Simulation summary

- AuNi3In4 (P3m1, #156): PBE (remark: doubtful: it includes the strain energy of another functional's geometry) ΔEf 0.2 eV atom⁻¹
- Sr2LaRuO6 (R-3, #148): PBEsol (remark: doubtful: it includes the strain energy of another functional's geometry) ΔEf -2.5 eV atom⁻¹
- ordered Ta0.5Nb0.5N (P3m1, #156): LDA (remark: doubtful: it includes the strain energy of another functional's geometry) ΔEf -1.3 eV atom⁻¹
- GdWVO6 (P-31c, #163): PBE+U ΔEf -2.8 eV atom⁻¹
- RuNiGe4 (R-3m, #166): PBEsol ΔEf -0.2 eV atom⁻¹
- ordered Ge0.5Si0.5C (Pmm2, #25): LDA ΔEf 0.7 eV atom⁻¹
- AlBNP (P-6m2): PBE+D3 ΔEf -0.5 eV atom⁻¹
- HfSiC2 (P6_3mc, #186): PBEsol ΔEf 0.0 eV atom⁻¹